Crystal; Symmetry; Case; Theory; Remark; Result
monoclinic HfO2; No. 14; tungsten–hydrogen complex (W_Hf–H_i), charge 0, spin 1/2, about C1 symmetry, nucleus: O with 1 W at 2.01 Å, 2 Hf at 2.05 to 2.14 Å and 1 H at 2.18 Å, 2.01 Å from the atom with the most spin; HSE06; -; "isotropic ¹⁷O hyperfine coupling a 2.60 MHz; axial ¹⁷O hyperfine coupling b (A∥ = a + 2b) -7.32 MHz; quadrupole coupling eQVzz/h of ¹⁷O -2.97 MHz; field-gradient asymmetry η 0.38; net spin on the atom (in its Voronoi cell) 0.051 electrons; net p spin on the atom (in its PAW sphere) 0.019 electrons"
ZrHfO4; No. 7; nitrogen–tantalum complex (NO–TaHf), polar orthorhombic phase, Hf and Zr in alternate (001) planes, charge +1, spin 1/2, on the O site with 2 Hf and 1 Zr at a mean 2.11 Å, about C1 symmetry, nucleus: O with 2 Zr at 2.03 to 2.15 Å and 1 Hf at 2.14 Å, 2.86 Å from the atom with the most spin; HSE06; this charge is never the stable one; "isotropic ¹⁷O hyperfine coupling a -6.98 MHz; axial ¹⁷O hyperfine coupling b (A∥ = a + 2b) -3.28 MHz; quadrupole coupling eQVzz/h of ¹⁷O 1.85 MHz; field-gradient asymmetry η 0.85; net spin on the atom (in its Voronoi cell) 0.018 electrons; net s spin on the atom (in its PAW sphere) 0.001 electrons"
monoclinic ZrO2; No. 14; cobalt-for-zirconium substitution (CoZr), charge +1, spin 2, about C1 symmetry, nucleus: O with 1 Co at 2.08 Å and 3 Zr at 2.11 to 2.23 Å, 2.08 Å from the atom with the most spin; DD-PBE0 on HSE06 geometries; "a lower, rearranged state exists; the ground state is unsure"; "isotropic ¹⁷O hyperfine coupling a -15.5 MHz; axial ¹⁷O hyperfine coupling b (A∥ = a + 2b) -4.54 MHz; quadrupole coupling eQVzz/h of ¹⁷O -2.16 MHz; net spin on the atom (in its Voronoi cell) 0.105 electrons"
alpha-Al2O3; No. 167; tantalum-for-aluminum substitution (TaAl), charge 0, spin 1, about C3 symmetry, nucleus: O with 3 Al at 1.81 to 1.97 Å and 1 Ta at 2.05 Å, 2.05 Å from the atom with the most spin, mean of 3 alike; DD-PBE0 on HSE06 geometries; -; "isotropic ¹⁷O hyperfine coupling a 1.68 MHz; axial ¹⁷O hyperfine coupling b (A∥ = a + 2b) 2.35 MHz; quadrupole coupling eQVzz/h of ¹⁷O 1.92 MHz; net spin on the atom (in its Voronoi cell) 0.098 electrons"
beta-Ga2O3; No. 12; iron–indium complex (FeGa–InGa), charge +1, spin 2, on the Ga site with 6 O at a mean 2.00 Å and the Ga site with 6 O at a mean 2.00 Å, about C1 symmetry, nucleus: O with 1 Fe at 1.85 Å and 2 Ga at 1.88 to 2.01 Å, 1.85 Å from the atom with the most spin; DD-PBE0 on HSE06 geometries; the ground state is unsure; "isotropic ¹⁷O hyperfine coupling a -8.92 MHz; axial ¹⁷O hyperfine coupling b (A∥ = a + 2b) -3.18 MHz; quadrupole coupling eQVzz/h of ¹⁷O 5.53 MHz; net spin on the atom (in its Voronoi cell) 0.042 electrons"